DFT results

Calculations on the reaction B-N + HCl → B-Cl + H-N of one molecule with one B-N bond in sp²-bonded amorphous BN (one site selected for a low-lying product, d(B–N) = 1.51 Å, ∠B–N–B = 105° and 135° involving this bond, attacked B with 3 N neighbors, leaving N with 3 B) with rev-vdW-DF2 on r2SCAN+rVV10 geometries (remark: the same calculation in r2SCAN+rVV10 missed its lab check on reaction energies; the glass is a bond-switching model; the molecule splits at another bond first) yield an energy of the product minus that of the free molecule plus the empty glass of -2.36 eV. Calculations on the reaction AlCl* + H* → Al* + HCl* on Al/Cu-terminated η2-CuAl(001) (axes b < c < a) with rev-vdW-DF2 (remark: this method puts whole depositions too far uphill) yield a ΔE_r (each adsorbed species calculated separately) of 1.55 eV. With rev-vdW-DF2, we obtain for the reaction CNH2* → NH2* + C* on Al-terminated NiAl(100) (remark: not checked against measurements) a ΔE_r (each adsorbed species calculated separately) of -2.08 eV. Calculations on the reaction SiH3Cl* → SiH3* + Cl* on Si-terminated IrSi(011) (axes b < a < c) precovered with 8.9 Cl per nm² (1.57 nm² of surface per periodic cell) with optB88-vdW//rev-vdW-DF2 (remark: not checked against measurements) yield a ΔE_r (each adsorbed species calculated separately) of -0.25 eV. Calculations on the reaction WO2Cl2* + Si* → WO2Cl* + SiCl* on Si-terminated tetragonal WSi2(112) precovered with 12.9 O per nm² (1.24 nm² of surface per periodic cell) with RPBE//rev-vdW-DF2 (remark: this method puts whole depositions too far uphill; the surface itself rearranges; an adsorbed state may be short-lived; it may split as it lands; the layer rearranges into a higher form than its reference, and a lower one may exist; may include a further rebuilding of the surface) yield a ΔE_r (each adsorbed species calculated separately) of 0.12 eV. With r2SCAN+rVV10//rev-vdW-DF2, we obtain for the reaction HfCp2(NH)* → HfCp2* + NH* on Hf/N-terminated HfN(100) (remark: this method puts whole depositions too far uphill; an adsorbate's ring lies on the surface, and has nearly left its metal) a ΔE_r (each adsorbed species calculated separately) of 1.57 eV. Calculations on the reaction O-H* + SiH3(NiPr2) → O-SiH3* + HNiPr2 (first ligand exchange) on rutile SnO2(110), hydroxylated with 4.7 terminal OH/nm² and 4.7 bridging OH/nm² (cell cross-section 1.29 nm² parallel to the surface) with HSE06-D3(BJ)//r2SCAN+rVV10 (remark: not checked against measurements; other bonds change too; sensitive to the slab's thickness; the by-product is still bonded) yield a reaction energy to the adsorbed product state, referenced to the separated reactants, before desorption of -0.66 eV and a product desorption energy of -0.07 eV. Calculations on the etch step (*Si)2(*SiH)Si• + Cl2(g) → (*Si)2(*SiH)SiCl + Cl(g) (the dangling bond taking Cl from Cl2) on Si(100)-(2×1), with one H on each dimer atom (1.18 nm² cell) with RPBE//r2SCAN+rVV10 (remark: not checked against measurements; other bonds change too; without the halogen atom's spin-orbit coupling) yield a reaction energy from separated reactants to separated products of -1.32 eV and an E(adsorbed products) − E(separated reactants) of -2.66 eV.